First-principles data

## NH₂NH adsorbed on CO-precovered Rh(111) with 9.9 CO per nm², supercell area of 1.01 nm²
r²SCAN+rVV10//rev-vdW-DF2 results
remark: the same calculation in rev-vdW-DF2 missed its lab check on clean surfaces; the slab's lower magnetic state isn't used
energy of formation from NH₃(g) and H₂(g): 0.37 eV
adsorption energy penalty vs. the clean surface (positive = weaker binding): -0.05 eV

## Ga1 N1 (space group #186), nickel interstitial at a perfect basal screw dislocation with b = 1/3⟨11-20⟩, Burgers vector 1/3⟨11-20⟩, line along ⟨11-20⟩, core structure: shuffle set, in the middle of a six-membered ring, one defect per 12.7 Å of line
HSE06 on r²SCAN geometries results
remark: the same calculation in r2SCAN missed its lab check in Si
binding energy to the dislocation (positive = attractive) at a Fermi level 0.16 eV above the VBM: 1.81 eV
binding energy to the dislocation (positive = attractive) at a Fermi level 2.98 eV above the VBM: 2.47 eV

## interstitial H in amorphous In-Ta oxide (In:Ta = 5:1), charge +1, as a hydroxyl whose O is bonded to In at 2.11 Å, Ta at 2.16 Å, with the next O 1.73 Å from H
r2SCAN results
remark: a learned potential made the glass; this method's wavenumbers just missed their lab check
harmonic ν(O-H): 3119 1/cm
d(O–H): 0.995 angstrom
net charge on H by Bader partitioning: 0.63 e

## 4H-SiC, nearest-neighbor Si_C–Ti_Si pair, 4H polytype, charge +1, spin 1/2, on the quasi-cubic site of C and the quasi-cubic site of Si, about C3v symmetry, nucleus: Ti with 4 C at 1.97 to 2.16 Å and 4 Si at 2.49 to 2.57 Å, part of the defect, 2.49 Å from the atom with the most spin
r²SCAN on HSE06 geometries results
remark: not checked against measurements
quadrupole coupling constant eQV_zz/h for titanium-47: 25.1 MHz

## uncoated beta-Ga₂O₃(010), ordered monolayer of the phosphonic acid C18H39O3P (R-PO(OH)2 → RPO3H* + H*, R = octadecyl, H* on a surface anion), 1-molecule cell, 1.46 molecules/nm²
BEEF-vdW on rev-vdW-DF2 geometries results
remark: not checked against measurements; the uncoated surface has a lower, rebuilt form; protons moved, so the layer isn't quite the equation's product
monolayer formation energy per molecule from the uncoated substrate and the vapor (negative values favorable): -4.88 eV

## a-Ga-Zn-O (cation ratio Ga:Zn = 1:1), H atom (neighbours Zn at 1.71 Å (which has 3 O), Zn at 1.77 Å (3 O); nearest O at 2.50 and 2.92 Å) at an O vacancy holding two H (charge 0; as two H on metals; the missing O was bonded to 1 Ga and 2 Zn; nearest metals Ga at 1.8 Å, Zn at 2.0 Å, Zn at 2.1 Å, Zn at 2.8 Å and Zn at 3.7 Å)
LAK on r²SCAN geometries results
remark: such values missed their lab check, which had only other elements; a learned potential made the glass
²H QCC (C_Q): -0.038 MHz
electric-field-gradient (EFG) asymmetry η: 0.82

## B1 N1 (space group #216), PKA on the N sublattice, primary knock-on atom with 4 bonds to B, initial kinetic energy 32.6 eV, directed along [-0.08 -1 -0.75], 33° from head-on with a bonded neighbor, aimed 0.4 Å wide of the N atom 2.5 Å ahead, one 184-atom simulation at 0 K
HSE06 on r²SCAN geometries results
remark: not checked against measurements
stored energy of the relaxed damage: 14.49 eV

## perovskite CaTiO₃:Hf (6 Hf_Ti per 8 f.u.), P1, one SQS, σ_ij = 0, pseudocubic frame with a ≤ b ≤ c
LDA results
remark: the same calculation in r2SCAN+rVV10 missed its lab check; the cell is polar, so this may be a frozen ferroelectric's response
fraction of the b-axis ionic permittivity due to the soft mode: 0.18

## C (space group #227), O_C, total magnetic moment 0 μB for q = +2 and 1 μB for q = +1
HISS results
remark: such values missed their lab check
lattice relaxation energy in charge state +2, starting from the relaxed structure of charge state +1: 0.43 eV
Huang–Rhys S of the final charge state +2 after a vertical transition at the geometry of charge state +1: 9.9
ħΩ (charge +2, +2/+1 configuration coordinate): 44 meV
lattice relaxation energy in charge state +1, starting from the relaxed structure of charge state +2: 1.32 eV
Huang–Rhys S of the final charge state +1 after a vertical transition at the geometry of charge state +2: 16
ħΩ (charge +1, +2/+1 configuration coordinate): 83 meV

## Y₂Si₂O₇ with an amorphous structure, reaction Si-O + NH3 → Si-NH2 + H-O of one molecule with one Si-O bond, site selected as typical, Si–O distance 1.67 Å, first shell of 4 O for the attacked Si and 2 Si for the leaving O, Si–O–Si = 123°
r²SCAN on r²SCAN+rVV10 geometries results
remark: the same calculation in r2SCAN+rVV10 missed its lab check on reaction energies; a learned potential made the glass; other bonds change too; the search is unsure in glasses with a metal
E(product) − E(empty glass) − E(free molecule): 1.53 eV

## amorphous In-Ga-Zn oxide (In:Ga:Zn = 3:2:1), Zn atom (bonded to 3 O; to 4 O without the defect; 2.63 Å from the defect) at an O vacancy (charge +2; the missing O was bonded to 1 Ga and 3 Zn; nearest metals Zn at 2.4 Å, Zn at 2.5 Å, Zn at 2.6 Å, Ga at 2.7 Å and In at 3.1 Å)
r2SCAN results
remark: such values missed their lab check; a learned potential made the glass
⁶⁷Zn quadrupolar coupling constant C_Q: 58.1 MHz
electric-field-gradient (EFG) asymmetry η: 0.21

## Ir diffusion in bulk hcp Ru
r2SCAN results
remark: this method missed its lab check
relative energy of substitutional Ir, referenced to the most stable Ir state there: 0.00 eV
relative stability of the Ir_Ru–V_Ru pair (energy above the most stable Ir state there): 2.78 eV

## hexagonal La2O3 (space group P-3m1), Ge on La's site next to a vacancy of La, charge -1, spin 1/2, about C1 symmetry, nucleus: La with 7 O at 2.33 to 2.73 Å, 2.59 Å from the atom with the most spin
HSE06 results
remark: this charge is never the stable one; the isotropic part lacks core polarization
eigenvalue of the ¹³⁹La hyperfine interaction tensor with the smallest absolute value: -16.8 MHz
intermediate-magnitude principal value of the HFC tensor A(¹³⁹La): -16.9 MHz
principal ¹³⁹La hyperfine coupling of largest magnitude: 57.4 MHz

## amorphous In-Ga oxide (In:Ga = 1:2), O atom (of a hydroxyl; neighbours Ga at 1.89 Å (which has 5 O), In at 2.22 Å (6 O); H at 0.995 Å; 0.99 Å from the defect) at interstitial H (charge +1; as a hydroxyl; nearest metals Ga at 2.4 Å, Ga at 2.5 Å, In at 2.6 Å, In at 2.9 Å and In at 3.1 Å), 1 eV broadening, energy scale calibrated to ZnO's measured peak
LAK with a full core hole on r²SCAN geometries results
remark: such values missed their lab check; a learned potential made the glass
X-ray absorption onset E_onset at the O K edge (0.25 Mb criterion): 533.44 eV
centre of gravity of the oxygen K-edge X-ray absorption spectrum over 528–548 eV: 539.76 eV
energy position of peak 1 of 2 in the O K-edge X-ray absorption near-edge structure: 536.6 eV
energy of the 2nd of 2 maxima in the oxygen K-edge X-ray absorption spectrum: 539.8 eV

## gas-phase silylation Ru(Me-amd)2(CO)2 + SiH2Cl2 → Ru(Me-amd)(SiHCl2)(CO)2 + HMe-amd, HMe-amd: N,N'-dimethylacetamidine, Me-amd: N,N'-dimethylacetamidinate
ωB97M-V//ωB97X-D3(BJ) (ωB97X-V for some structures) results
remark: not checked against measurements
ΔH_rxn at 298 K: -27.1 kJ mol⁻¹
molar Gibbs energy change on reaction at 100 °C and a pressure of 1 bar: -34.2 kJ mol⁻¹
molar Gibbs energy change on reaction at 200 °C and a pressure of 1 bar: -37.3 kJ mol⁻¹
molar Gibbs energy change on reaction at 300 °C and a pressure of 1 bar: -40.6 kJ mol⁻¹
molar Gibbs energy change on reaction at 400 °C and a pressure of 1 bar: -44.1 kJ mol⁻¹

## Ga1 P1, nearest-neighbor Te_P–V_Ga pair, charge -1, spin 1/2, about Cs symmetry, nucleus: P with 4 Ga at 2.36 to 2.38 Å, 3.79 Å from the atom with the most spin
HSE06 results
remark: the isotropic part lacks core polarization
A_iso(³¹P): 41.9 MHz
axial hyperfine parameter b of phosphorus-31 (with A∥ = a + 2b): 15.6 MHz